crystal  space group  system  method  remark  result
PtAgCu2  P4/mmm, no. 123  (1 1 0) slab, slab thickness = 7.9 Å  rev-vdW-DF2  doubtful: it includes the strain energy of another functional's geometry  specific surface energy 1.71 J/m²
PdAuAg4  C2/m, no. 12  -  r2SCAN  -  formation enthalpy -0.09 eV/atom
CuGe  P63/mmc, no. 194  neutral Cu_Ge center, 32-site supercell  BEEF-vdW  -  mean density of states in a window of roughly ±0.4 eV centred on EF 0.328 states/eV per atom
MgLaRhGe2  I-4m2, no. 119  Sr_La center, 1 of 5 replaced  optB88-vdW  doubtful: it includes the strain energy of another functional's geometry  ΔE_sub 0.67 eV
Y2PdAs2  P63mc  (10-10) surface, 14.7 Å film  r2SCAN  -  mean distance to the closest neighbouring atom 2.714 Å; film thickness (nucleus to nucleus) 13.22 Å; shortest nearest-neighbor distance 2.347 Å
In2Ga3P4As  Cm, no. 8  (0 1 0) slab, slab thickness = 4.0 Å  LDA  -  E_vac − E_CBM 3.85 eV
FrPbBi  Imm2, no. 44  -  HSE06  -  computed minimum direct energy gap 1.179 eV
CoNiZn2  Fm-3m, no. 225  (1 1 0) slab, slab thickness = 6.0 Å  PBEsol  -  workfunction 4.85 eV
Pb3Cd3S4Se2  Cm, no. 8  Al_Cd center (next to 4 S), 1 of 9 replaced  PET-OMat-S (machine-learned potential)  -  ΔE_sub -0.91 eV
ordered Hf0.5Ti0.5B2  I-4m2, no. 119  Ag_Ti center, 1 of 9 replaced  HSE06  -  computed energy gap between occupied and unoccupied states 0.000 eV
MgVI4  -  neutral Va_I center (next to 1 Mg and 2 V) in a sheet, 36-atom supercell, referenced to the pure elements  r²SCAN+D3(BJ)  doubtful: it includes the strain energy of another functional's geometry  formation enthalpy 3.61 eV
CaMgIn  Pnma, no. 62  -  OFR2  doubtful: it includes the strain energy of another functional's geometry  formation enthalpy -0.37 eV/atom
Rb2PdH4  P42/mnm, no. 136  (1 0 0) slab, slab thickness = 14.5 Å  BEEF-vdW  doubtful: it includes the strain energy of another functional's geometry  specific surface energy 0.24 J/m²
LiNb3O8 (lithium triniobate)  Cm, no. 8  Na_Li center, 1 of 4 replaced  r2SCAN  -  a 13.04 Å; b-axis lattice constant 3.834 Å; lattice constant c 6.785 Å; average nearest-neighbor distance at the 4-coordinate dopant site 2.247 Å; lattice volume change on a per-atom basis 1.322 %
Pt5SbSi  P4/mmm  -  HSE06  -  mean density of states in a window of roughly ±0.4 eV centred on EF 0.334 states/eV per atom
SbS2  -  Bi substituting for S (next to 1 Sb) in a sheet, 1 in 20  HSE03  doubtful: the cells may differ in a second way, such as a distortion that only some of them made, so their differences needn't come from the stated change  E_vac − E_CBM 4.59 eV